We ran r²SCAN-L on monoclinic Al₂AsB₂PSb₂ in No. 5 and found that its direction-averaged hole mass mh (harmonic mean) is 0.247 m0.
We ran r²SCAN+D3(BJ) on triclinic CdKNaS₂Se₂Si in No. 1 and found that its direction-averaged hole mass mh (harmonic mean) is 0.903 m0.
We ran MGGAC on Mg2GeO4 in Imma (remark: doubtful) and found that its direction-averaged hole mass mh (harmonic mean) is 3.258 m0.
We ran r²SCAN+D3(BJ) on rhombohedral F₆HfZn in No. 148 (remark: doubtful) and found that its direction-averaged hole mass mh (harmonic mean) is 2.018 m0.
When HfSn2C3 in P3m1 is calculated with WC, the direction-averaged hole mass mh (harmonic mean) is 0.479 m0.
When trigonal Be₃Cd₃Se₂Te₄ in No. 156 is calculated with MN12-L, the direction-averaged hole mass mh (harmonic mean) is 0.294 m0.
When Al3As2Sb in P3m1 is calculated with DFT (LDA), the direction-averaged hole mass mh (harmonic mean) is 0.217 m0, the arithmetic mean of the Voigt and Reuss shear moduli is 38.34 GPa, the Hill-averaged Young's modulus is 96.50 GPa, the elastic constant C11 is 124.0 GPa and the elastic constant C12 is 40.50 GPa.
When rhombohedral CdInO₄Y in No. 160 is calculated with DFT-PBEsol (remark: doubtful), the direction-averaged hole mass mh (harmonic mean) is 1.878 m0.
When monoclinic Cs₂HgPbS₄ in No. 5 is calculated with DFT (r2SCAN) (remark: doubtful: two programs disagree under PBEsol), the direction-averaged hole mass mh (harmonic mean) is 2.213 m0.
We ran vdW-DF on tetragonal O₄SiZn₂ in No. 121 and found that its direction-averaged hole mass mh (harmonic mean) is 1.880 m0, its arithmetic mean of the Voigt and Reuss shear moduli is 34.79 GPa, its Hill-averaged Young's modulus is 93.07 GPa, its elastic constant C11 is 138.3 GPa and its elastic constant C12 is 85.62 GPa.
We ran EV93 on monoclinic AlGaInN₃ in No. 8 (remark: doubtful) and found that its direction-averaged hole mass mh (harmonic mean) is 0.461 m0.
We ran optB88-vdW on tetragonal CaPb₂SnTe₄ in No. 123 and found that its direction-averaged hole mass mh (harmonic mean) is 0.149 m0.
We ran DFT (r2SCAN) on tetragonal LiLuS₂ in No. 141 and found that its direction-averaged hole mass mh (harmonic mean) is 0.565 m0.
When tetragonal AgAuH₆K₂ in No. 139 is calculated with DFT-PBEsol, the direction-averaged hole mass mh (harmonic mean) is 0.212 m0, the arithmetic mean of the Voigt and Reuss shear moduli is 16.09 GPa, the Hill-averaged Young's modulus is 38.58 GPa, the elastic constant C11 is 42.19 GPa, the elastic constant C12 is 8.92 GPa and the elastic constant C13 is 12.88 GPa.
We ran DFT (r2SCAN) on trigonal CdCl₆CsTl in No. 149 (remark: doubtful) and found that its direction-averaged hole mass mh (harmonic mean) is 8.524 m0.
When InAlPSb in Pmc21 is calculated with DFT (r2SCAN), the direction-averaged hole mass mh (harmonic mean) is 0.287 m0.